monoclinic HfTi2CrN4 (#10) (biaxially strained by +1.6% in the (001) plane) was studied in DFT (PBEsol), where its theoretical band-gap energy equals 0.0 eV.
Within DFT (PBE), LuNi4Sn (F-43m) (+1% biaxial strain in the (001) plane, other dimensions held) is found to have a theoretical band-gap energy of 0.0 eV.